r²SCAN+SOC run on NbPt12Al3 in #123, neutral Pt vacancy (V(Pt)) (site 1 of 5), 32-atom cell finished: density of states within about 0.4 eV of the Fermi energy = 0.427 states/eV per atom
r²SCAN run on Mn2GeI6 in P-31m, neutral Mn vacancy, 27-atom cell, from the pure elements (remark: not the ground state; doubtful: it includes the strain energy of another functional's geometry) finished: ΔEf = 2.96 eV
HSE run on Fe4Co4Ni5 in I4/m finished: density of states within about 0.4 eV of the Fermi energy = 0.250 states/eV per atom, spin polarization near the Fermi level = -16.04 %, largest local spin magnetic moment μ_spin = 3.334 μB
r²SCAN-L run on MgSnSi2O6 in R3, sheet, 2 layers (remark: doubtful) finished: electron band mass = 1.20 m₀
GGA-PBEsol run on Zr6CuAs2, slab model of the (10-10) surface, about 13 Å thick (on the ordered crystal's own axes) finished: density of states within about 0.2 eV of the Fermi energy = 1.037 states/eV per atom
r²SCAN run on KNaPb2Br6 in #146, substitutional Al on the Pb site (Al(Pb)) (site 1 of 2), 1 in 6 finished: total magnetic moment per cell = 1 μB, largest local spin magnetic moment μ_spin = 0.376 μB
r²SCAN+rVV10 run on Ni2B in #62, neutral B self-interstitial (B(i)), 24-atom cell finished: density of states within about 0.4 eV of the Fermi energy = 0.455 states/eV per atom
r²SCAN run on Pd3Sb2 in Ibam, (010) surface, 21.7 Å film finished: nearest-neighbor distance averaged over all atoms = 2.643 angstrom, slab thickness d between the centres of the outermost atoms = 19.63 angstrom, smallest interatomic separation = 2.617 angstrom
HSE run on Ta5Si3 in #69, substitutional Bi on the Si site (Bi(Si)) (9-fold site), 1 in 12 finished: density of states within about 0.4 eV of the Fermi energy = 0.330 states/eV per atom
GGA-PBEsol run on Y4AsP2Se in #10 finished: density of states within about 0.4 eV of the Fermi energy = 0.226 states/eV per atom
r²SCAN run on CdZn5O6 in #8 finished: lattice constant a = 12.11 angstrom, unit-cell parameter b = 3.288 angstrom, lattice parameter c = 7.834 angstrom, theoretical density = 5.890 g/cm^3, nearest-neighbor distance averaged over all atoms = 1.986 angstrom, conventional unit cell angle β = 104.6 °
GGA-PBEsol run on WO3 in #221, substitutional Pt on the W site (Pt(W)), 11.1% Pt (remark: doubtful: the cell isn't fully relaxed) finished: total magnetic moment per cell = 2 μB, largest local spin magnetic moment μ_spin = 0.113 μB
r²SCAN+SOC run on Ti2TaZn6(10-10) surface in #191, 6.3 Å film finished: γ_surf = 1.79 J m⁻²
BLYP run on TiIrNi2Ge2 in #99 finished: density of states within about 0.4 eV of the Fermi energy = 0.946 states/eV per atom
r²SCAN+rVV10 run on 1T-TaTe2 in #164, two-dimensional crystal, 4 layers finished: work function Φ = 4.53 eV
GGA-PBEsol run on Sr2Pd3Ge in #166, neutral Pd-on-Ge antisite (Pd(Ge)), 24-atom cell finished: density of states within about 0.4 eV of the Fermi energy = 0.378 states/eV per atom